Computed values

## an O vacancy near the interface of SiO2 on the polar faces of Al0.25Ga0.75N, 2.7 Å into the amorphous SiO2 from interface 2, the N face, (000-1), of Al0.25Ga0.75N against SiO2, at a site bonded to 2 Si
hybrid DFT (HSE06) results
remark: one site in one model
total spin moment in charge state 0: 0.00 μ_B
smallest Si-Si interatomic distance across the vacant site (charge state 0): 2.39 Å

## β-Si3N4(0001) with 6.0 OH and 6.0 NH per nm², etch step (*N)SiF3 + HF(g) + H2O(g) → *NH + H2O(g) + SiF4(g) (HF breaking the last Si-N back bond, with H2O as the proton's relay; once the site has reacted with 2 HF), 1.50 nm² cell
rev-vdW-DF2//r²SCAN+rVV10 results
remark: not checked against measurements; the reference surface relaxed to a lower form; the surface is metastable, as it has a lower form
relative energy of the separated products (separated reactants = 0): -0.73 eV
reaction energy ΔE_r (free reactants to adsorbed products, desorption excluded): -1.54 eV
total desorption energy of the two gaseous products: 0.81 eV

## amorphous In2O3, H atom (neighbours In at 1.92 Å (which has 5 O), In at 2.11 Å (5 O); nearest O at 2.65 and 2.67 Å) at an O vacancy holding one H (charge 0; as H on metal; the missing O was bonded to 4 In; nearest metals In at 2.4 Å, In at 2.5 Å, In at 2.5 Å, In at 2.5 Å and In at 2.6 Å)
DFT (r2SCAN) results
remark: not checked against measurements; a learned potential made the glass; it may ionize in a larger cell; this form is never the stable one in HSE06
Fermi contact term of the ¹H hyperfine interaction: 89 MHz
principal value of A(¹H) with the smallest magnitude: 86.7 MHz
principal ¹H hyperfine coupling constant of intermediate magnitude: 87.2 MHz
largest-magnitude principal value of the ¹H hyperfine tensor: 93.2 MHz

## W diffusion along the coincidence interface of Rh(111) with Si-terminated 3C-SiC(111), matched at 4:3 surface cells, rotated by 30°, SiC strained by 0.7% and 0.7%
DFT (PBEsol) results
remark: the same calculation in r2SCAN missed its lab check; an idealized interface
energy of substitutional W above the most favourable W configuration there: 0.00 eV
energy of the W–vacancy complex on Rh sites above the most stable W configuration there: 1.46 eV

## HfZrO4 in Pc, Y on Zr's site next to Y on Zr's site, polar orthorhombic phase, Hf and Zr in alternate (001) planes, charge -1, spin 1/2, about C1 symmetry, nucleus: Zr with 7 O at 1.98 to 2.27 Å, 3.09 Å from the atom with the most spin
r²SCAN on HSE06 geometries results
remark: this charge is never the stable one
quadrupole interaction constant eQV_zz/h for zirconium-91: 26.6 MHz
net spin within the atom's Voronoi cell: -0.005 electrons

## amorphous In-Zn-O with In:Zn = 2:1, In atom (bonded to 6 O at 2.13 to 2.27 Å), defect-free, quenched sample 4
r²SCAN with semicore states results
remark: such values missed their lab check, which had only other elements; a learned potential made the glass
C_Q(¹¹⁵In): 209 MHz

## 4H-silicon carbide, pair made of chlorine on the carbon site and aluminum on the silicon site, 4H polytype, charge 0, on the Si site with 4 C at 1.89 to 1.90 Å and the C site with 4 Si at 1.88 to 1.90 Å, atom: Al with 3 C at 1.91 Å and 1 Cl at 2.28 Å, part of the defect
DFT (r2SCAN) results
net Bader charge on Al in the ground state: 2.29 e

## amorphous Ga-Zn-O with Ga:Zn = 1:1, O atom (bonded to 2 Ga and 1 Zn at 1.88 to 1.94 Å), defect-free, quenched sample 5
LAK on r²SCAN geometries results
remark: such values missed their lab check; a learned potential made the glass
nuclear quadrupole coupling constant C_Q of ¹⁷O: 4.58 MHz

## the aqueous oxidation of the Ge-Si bond of GeH3-SiH3 (a cluster model of SiGe) by H2O2 with NH3, 3 further explicit waters, etchant at 1 mol/L, its parts already together, multistep oxidation
r²SCAN-D4/SMD//B3LYP-D4 results
remark: this method missed its lab check; ωB97M-V's barriers for Ge and SiGe are far above those from measured etch rates
Gibbs free energy of activation ΔG‡ at 25 °C for the greatest climb from the reactants or any previously reached minimum: 54.0 kJ/mol
common logarithm of the transition-state theory (TST) rate per bond per second with 1 molar pre-associated etchant at 25 °C: 3.3

## the aqueous oxidation of the Ge-Si bond of Ge(SiH3)(OH)F-SiH3 (a cluster model of SiGe) by H2O2, 3 further explicit waters, etchant at 1 mol/L, multistep oxidation
LC-ωPBE-D3(BJ)/SMD//B3LYP-D4 results
remark: this method missed its lab check; the change with temperature is unreliable; rough, as its top isn't a saddle; ωB97M-V's barriers for Ge and SiGe are far above those from measured etch rates
decadic logarithm of the Eyring–Polanyi rate per bond in s⁻¹ at 80 °C with etchant at 1 mol dm⁻³: -4.4

## gaseous AlF3(py), name: trifluoro(pyridine)aluminium
G0W0@ωB97X-D3(BJ)//ωB97X-D3(BJ) results
ionisation energy of occupied level 1, counted from the highest, degenerate levels grouped: 11.1 eV

## H-covered Si(110) with one adatom bound to each topmost Si, etch step (*Si)(*SiH)2Si• + Br2(g) → (*Si)(*SiH)2SiBr + Br(g) (the dangling bond taking Br from Br2), 1.25 nm² cell
r²SCAN+rVV10 results
remark: this method missed its lab check on barriers; no saddle was found; semilocal DFT tends to lower or remove radicals' barriers
activation energy relative to the start of the reaction path: 0.00 eV
overall activation energy (maximum energy rise from any state to any later state, desorption included): 0.50 eV

## the reaction AlH(CH3)2I* + Cu* → Al(CH3)2I* + CuH* on Al/Cu-terminated θ-CuAl2(101)
RPBE//rev-vdW-DF2 results
remark: a bond is so stretched that an adsorbate may be little more than its pieces; further bonds break past the saddle
reaction barrier referenced to the separately adsorbed reactants: 0.49 eV

## monoclinic ZrO2 in P21/c, Hf on Zr's site next to interstitial O, charge -1, spin 1/2, about C1 symmetry, nucleus: Zr with 8 O at 2.07 to 2.33 Å, 2.11 Å from the atom with the most spin
hybrid DFT (HSE06) results
remark: this charge is never the stable one; the isotropic part is numerically unsure by about 3 MHz; the isotropic part lacks core polarization
⁹¹Zr hyperfine interaction tensor eigenvalue closest to zero: 14.7 MHz
zirconium-91 principal hyperfine coupling (intermediate in magnitude): 15.4 MHz
A(⁹¹Zr) principal value (largest in magnitude): 16.2 MHz

## amorphous In-Ga oxide (In:Ga = 1:2), O atom (bonded to 2 In and 1 Ga at 1.80 to 2.31 Å), defect-free, quenched sample 8
LAK on r²SCAN geometries results
remark: such values missed their lab check; a learned potential made the glass
nuclear quadrupole coupling constant C_Q of ¹⁷O: 4.52 MHz

## bare iridium (111) substrate, band of the symmetric Ir-O stretch of O bonded to three Ir (one mode per cell) at the reacting site after the step RuO4 → RuO3* + O*, 1.0 nm² cell
r²SCAN+rVV10 results
remark: such values missed their lab check in r2SCAN+rVV10; the product may have lower forms
harmonic vibrational frequency: 536 cm⁻¹

## Nb adatom on a free-standing 1H-WS2 monolayer with a nearest-neighbour S divacancy in the top layer, at the transition state for passing through
r²SCAN+rVV10 results
sheet deformation energy: 3.73 eV

## the reaction CoCl2* → CoCl* + Cl* on Co/Si-terminated CoSi(100) precovered with 5.1 I per nm², 1.17 nm² cell
harmonic transition-state theory on RPBE//rev-vdW-DF2 results
remark: the layer rearranges into a higher form than its reference, and a lower one may exist; the search may have missed a lower arrangement of the layer
log₁₀ of the forward rate constant k_f (s⁻¹) at 200 °C: 4.9
log₁₀ of the forward rate constant k_f (s⁻¹) at 300 °C: 6.2
log₁₀ of the forward rate constant k_f (s⁻¹) at 400 °C: 7.1
log10 of the site-normalized backward rate constant in s⁻¹ at unit coverages, 300 °C: 7.9
log10 γ (reaction probability per gas-phase collision with the surface, no blocking by the layer, 300 °C): -10.2

## the reaction Al(N(CH3)2)3* → Al(N(CH3)2)2* + N(CH3)2* on Al/Ni-terminated NiAl(110) precovered with 21.9 Ni per nm², 1.64 nm² cell
RPBE//rev-vdW-DF2 results
remark: may include the slab's own magnetism; the program warned about an electronic state
E_a from the adsorbed reactant: 0.30 eV
E_a,app (from the gas-phase reactant): -1.22 eV
coverage-induced shift of the transition-state energy from its clean-surface value, both relative to the gas phase: -1.11 eV

## gaseous Co(CO)2(NO)(NCMe), name: (acetonitrile)dicarbonyl(nitrosyl)cobalt
G0W0@ωB97X-D3(BJ)//ωB97X-D3(BJ) results
remark: not checked against measurements; spin-contaminated
ionisation energy of occupied level 25, counted from the highest, degenerate levels grouped: 25.8 eV
ionisation energy of occupied level 26, counted from the highest, degenerate levels grouped: 29.8 eV
ionisation energy of occupied level 27, counted from the highest, degenerate levels grouped: 33.8 eV
ionisation energy of occupied level 28, counted from the highest, degenerate levels grouped: 34.6 eV

## [Cu(C3H5O3)(H2O)2] in water, distorted T-shaped, singlet, ligand bound by 1 carboxyl O, protonated at alcohol O; ligand, in any protonation state: L-lactate
B3LYP-D4/C-PCM with no outer waters results
d(O–H) of the most positively charged hydrogen: 0.972 Å
zero-point energy (ZPE): 346.1 kJ/mol
CN of Cu: 3

## cubic gallium arsenide, pair made of a gallium vacancy and sulfur on the arsenic site, charge 0, spin 1, about Cs symmetry, nucleus: As with 4 Ga at 2.45 to 2.48 Å, 4.09 Å from the atom with the most spin, mean of 2 alike
hybrid DFT (HSE06) results
remark: the ground state is unsure; the isotropic part lacks core polarization; in a test radical the isotropic part was over 25% off the all-electron value
Fermi contact hyperfine constant of ⁷⁵As: 8.41 MHz
axial hyperfine interaction parameter b for ⁷⁵As (where A∥ = a + 2b): 8.93 MHz

## hafnium oxide in Pca21, no. 29, pair made of yttrium on the hafnium site and titanium on the hafnium site, charge 0, spin 1/2, about C1 symmetry, nucleus: O with 3 Hf at 2.05 to 2.15 Å, 2.71 Å from the atom with the most spin
hybrid DFT (HSE06) results
remark: a lower, rearranged state exists; the electron may be partly the host's own
net p-electron spin within the atom's projector augmented-wave sphere: 0.029 electrons

## α-cristobalite SiO2(101) with 4.9 single silanols per nm², band of the C-O stretch of O bonded to C and Hf (mixed with the Hf-O stretch of O bonded to C and Hf; one mode per cell) at the reacting site after the step O-HfCl3* + tBuOH → O-HfCl2(OtBu)* + HCl (earlier: HfCl4 binds at O-H and loses Cl as HCl), 1.6 nm² cell
r²SCAN+rVV10 results
remark: the product may have lower forms
average bond length for the stretching mode: 1.454 Å
Cartesian interatomic force constant along the bond: 11.6 eV/Å²
relative contribution of the named vibration to the band: 55 %